{"compound": "the aqueous cleavage of the Si-N bond of SiF3-N(SiH3)2 (a cluster model of silicon nitride) by water", "system": "6 further explicit waters, in pure water, an alternative to the lowest path found, associative path", "method": "r2SCAN-D4/SMD//B3LYP-D4", "remark": "this method missed its lab check; ωB97M-V's Si-N barriers are far below those from measured etch rates", "effective activation Gibbs energy at 25 °C (maximum rise above the lowest preceding minimum, reactants included) [kJ mol⁻¹]": 38.8}
{"compound": "water attack facilitated by H₃PO₄(aq) on the SiN_x model cluster Si(NH₂)₃-NHSi(OH)₃ with rupture of the Si–N bond", "system": "3 further explicit waters, etchant at 1 mol/L, an alternative to the lowest path found, associative path", "method": "PBE0-D3(BJ)/SMD//B3LYP-D4", "remark": "this method missed its lab check; ωB97M-V's Si-N barriers are far below those from measured etch rates", "effective activation Gibbs energy at 25 °C (maximum rise above the lowest preceding minimum, reactants included) [kJ mol⁻¹]": 83.9}
{"compound": "the aqueous cleavage of the Sn-O bond of Sn(OH)3-OSn(OH)3 (a cluster model of SnO2) by H3PO4", "system": "6 further explicit waters, etchant at 1 mol/L, a path on which the metal first binds the new group", "method": "r2SCAN-D4/SMD//B3LYP-D4", "remark": "this method missed its lab check; the metal has fewer neighbors than in many solids, so may react far more easily than its film; the metal may hold too few waters; ωB97M-V's barriers on metals are below measured ones; forms with a further bridge, which can be much lower, were left out", "effective activation Gibbs energy at 25 °C (maximum rise above the lowest preceding minimum, reactants included) [kJ mol⁻¹]": 61.9, "log10 k (Eyring, per bond, k in s⁻¹, 25 °C, 1 M etchant)": 2.0}
{"compound": "the aqueous oxidation of the Si-Si bond of SiF3-SiH3 (a cluster model of silicon) by H2SO5", "system": "3 further explicit waters, etchant at 1 mol/L, its parts already together, multistep oxidation", "method": "ωB97M-V/SMD//B3LYP-D4", "remark": "this method missed its lab check", "effective activation Gibbs energy at 25 °C (maximum rise above the lowest preceding minimum, reactants included) [kJ mol⁻¹]": 73.1, "common logarithm of the transition-state theory (TST) rate per bond per second with 1 molar pre-associated etchant at 25 °C": 0.0}
{"compound": "acid hydrolysis of the In–P bond in the InP cluster model In(OH)₂(H₂O)-PH₂ by aqueous H₃O⁺", "system": "3 further explicit waters, etchant at 1 mol/L, hydrolysis", "method": "LC-ωPBE-D3(BJ)/SMD//B3LYP-D4", "remark": "this method missed its lab check; the metal has fewer neighbors than in many solids, so may react far more easily than its film; the metal may hold too few waters; ωB97M-V's barriers on metals are below measured ones", "effective activation Gibbs energy at 25 °C (maximum rise above the lowest preceding minimum, reactants included) [kJ mol⁻¹]": 69.1, "log10 k (Eyring, per bond, k in s⁻¹, 25 °C, 1 M etchant)": 0.7}
{"compound": "aqueous hydrolysis of the silicon model compound Si(SiH₃)(OH)₂-SiH₃ at the Si-Si bond", "system": "no further explicit waters, etchant at 1 mol/L, direct path with no adduct", "method": "r2SCAN-D4/SMD//B3LYP-D4", "remark": "this method missed its lab check", "effective activation Gibbs energy at 25 °C (maximum rise above the lowest preceding minimum, reactants included) [kJ mol⁻¹]": 135.0, "lg(k/s⁻¹) per bond from Eyring theory in pure H2O at 25 °C": -10.9}
{"compound": "Si–N bond cleavage by aqueous HF₂⁻ in the silicon nitride cluster model Si(NH₂)₂(OH)-NHSiH₃", "system": "2 further explicit waters, etchant at 1 mol/L, an alternative to the lowest path found, associative path", "method": "ωB97M-V/C-PCM//B3LYP-D4", "remark": "this method missed its lab check; ωB97M-V's Si-N barriers are far below those from measured etch rates", "effective activation Gibbs energy at 25 °C (maximum rise above the lowest preceding minimum, reactants included) [kJ mol⁻¹]": 90.5}
{"compound": "breaking of the Si-O bond of Si(NH₂)(OH)₂-OSiH₃ by HF together with H₃PO₄ in water (silicon oxynitride cluster model)", "system": "3 further explicit waters, etchant at 1 mol/L, its parts already together, associative path", "method": "PBE0-D3(BJ)/SMD//B3LYP-D4", "remark": "this method missed its lab check; probably overstates the barrier, as another protonated group would leave first", "ΔG‡ at 25 °C (maximum rise in G from the reactants or any prior on- or off-path minimum) [kJ mol⁻¹]": 53.7, "common logarithm of the transition-state theory (TST) rate per bond per second with 1 molar pre-associated etchant at 25 °C": 3.4}
{"compound": "the aqueous cleavage of the Ge-O bond of Ge(OH)3-OGe(OH)3 (a cluster model of GeO2) by water", "system": "no further explicit waters, etchant at 1 mol/L, direct path with no adduct", "method": "r2SCAN-D4/SMD//B3LYP-D4", "remark": "this method missed its lab check", "effective activation Gibbs energy at 25 °C (maximum rise above the lowest preceding minimum, reactants included) [kJ mol⁻¹]": 91.4, "lg(k/s⁻¹) per bond from Eyring theory in pure H2O at 25 °C": -3.2}
{"compound": "aqueous-phase reaction of OH⁻ with GeH₂(GeH₃)-GeH₃ (Ge cluster model) that breaks the Ge-Ge bond", "system": "4 further explicit waters, etchant at 1 mol/L, direct path with no adduct", "method": "r2SCAN-D4/SMD//B3LYP-D4", "remark": "this method missed its lab check; ωB97M-V's barriers for Ge and SiGe are far above those from measured etch rates", "effective activation Gibbs energy at 25 °C (maximum rise above the lowest preceding minimum, reactants included) [kJ mol⁻¹]": 99.1, "log10 k (Eyring, per bond, k in s⁻¹, 25 °C, 1 M etchant)": -4.6}
{"compound": "breaking of the Si–N bond of Si(NH₂)₂-NH by a water molecule with the aid of H₃PO₄ in aqueous medium (silicon nitride modeled as the ring cluster Si(NH₂)₂NH(SiH₂NH)₃)", "system": "3 further explicit waters, etchant at 1 mol/L, an alternative to the lowest path found, associative path", "method": "ωB97M-V/SMD//B3LYP-D4", "remark": "this method missed its lab check; ωB97M-V's Si-N barriers are far below those from measured etch rates", "effective activation Gibbs energy at 25 °C (maximum rise above the lowest preceding minimum, reactants included) [kJ mol⁻¹]": 63.0}
{"compound": "cleavage of the Si–O bond by aqueous HF₂⁻ in the Si(OH)₂F-OSiH₃ cluster model of SiO₂", "system": "6 further explicit waters, etchant at 1 mol/L, associative path", "method": "r2SCAN-D4/SMD//B3LYP-D4", "remark": "this method missed its lab check", "effective activation Gibbs energy at 25 °C (maximum rise above the lowest preceding minimum, reactants included) [kJ mol⁻¹]": 29.7, "log10 k (Eyring, per bond, k in s⁻¹, 25 °C, 1 M etchant)": 7.6}
{"compound": "cleavage of the Si–C bond in SiF₃-C(SiH₃)₃ (model cluster for SiC or SiCO) by aqueous HF₂⁻", "system": "3 further explicit waters, etchant at 1 mol/L, associative path", "method": "ωB97M-V/C-PCM//B3LYP-D4", "remark": "this method missed its lab check; rough, as its top isn't a saddle", "effective activation Gibbs energy at 25 °C (maximum rise above the lowest preceding minimum, reactants included) [kJ mol⁻¹]": 96.0, "log10 k (Eyring, per bond, k in s⁻¹, 25 °C, 1 M etchant)": -4.0}
{"compound": "hydrolysis of the Si–F bond of Si(OH)₃-F in water", "system": "6 further explicit waters, in pure water, associative path", "method": "PBE0-D3(BJ)/SMD//B3LYP-D4", "remark": "this method missed its lab check", "effective activation Gibbs energy at 25 °C (maximum rise above the lowest preceding minimum, reactants included) [kJ mol⁻¹]": 65.0, "lg(k/s⁻¹) per bond from Eyring theory in pure H2O at 25 °C": 1.4}
{"compound": "H₃PO₄-assisted hydrolysis of the Si–N bond in the SiCN cluster model SiF₃-N(CH₃)₂ in aqueous solution", "system": "3 further explicit waters, etchant at 1 mol/L, associative path", "method": "ωB97M-V/SMD//B3LYP-D4", "remark": "this method missed its lab check; rough, as its top isn't a saddle; ωB97M-V's Si-N barriers are far below those from measured etch rates", "effective activation Gibbs energy at 25 °C (maximum rise above the lowest preceding minimum, reactants included) [kJ mol⁻¹]": 62.3, "log10 k (Eyring, per bond, k in s⁻¹, 25 °C, 1 M etchant)": 1.9}
{"compound": "the aqueous cleavage of the In-N bond of In(OH)2(H2O)-NH2 (a cluster model of InN) by H3PO4", "system": "3 further explicit waters, etchant at 1 mol/L, a path on which the metal first binds the new group", "method": "ωB97M-V/C-PCM//B3LYP-D4", "remark": "this method missed its lab check; the metal has fewer neighbors than in many solids, so may react far more easily than its film; the metal may hold too few waters; ωB97M-V's barriers on metals are below measured ones", "effective activation Gibbs energy at 25 °C (maximum rise above the lowest preceding minimum, reactants included) [kJ mol⁻¹]": 54.9, "log10 k (Eyring, per bond, k in s⁻¹, 25 °C, 1 M etchant)": 3.2}